Calculated properties

Q: What does r²SCAN give for the (H(i)–v(C)) defect complex in 3C-silicon carbide (space group #216) (in its lowest form at each charge) (remark: not checked against measurements)?
A: The relaxation volume (charge 0) is 1.5 Å³, the slope of the formation energy with tensile biaxial strain in the (001) plane (charge 0, minimum over orientations) is -98 meV/%, the slope of the formation energy with tensile biaxial strain in the (001) plane (charge 0, maximum over orientations) is 107 meV/%, the slope of the formation energy with tensile strain under uniaxial stress along [110] (charge 0, minimum over orientations) is -52 meV/% and the slope of the formation energy with tensile strain under uniaxial stress along [110] (charge 0, maximum over orientations) is 142 meV/%.

Q: What does r2SCAN on HSE06 geometries give for the point defect v(In) in c-indium(III) oxide (charge +2, spin 3/2, on the In site with 6 O at a mean 2.19 Å, about C2 symmetry, nucleus: In with 6 O at 2.12 to 2.47 Å, 4.16 Å from the atom with the most spin, mean of 2 alike) (remark: a lower, rearranged state exists; the state is in doubt; the ground state is unsure; the isotropic part lacks core polarization)?
A: The isotropic ¹¹⁵In hyperfine coupling a is -13.1 MHz and the axial ¹¹⁵In hyperfine coupling b (A∥ = a + 2b) is 0.16 MHz.